crystal & space group & method & remark & result \\
\hline
BaSr₃Nb₂Mo₂O₁₂ & P222 & r²SCAN & - & largest atomic moment 1.17 μB; magnetisation 0.00 T; lead of parallel spins over the best other order -288 meV per magnetic atom \\
Mn2Fe4AlS8 & Amm2 & r²SCAN & the magnetic order is undecided & magnetic moment 0.60 μB/atom \\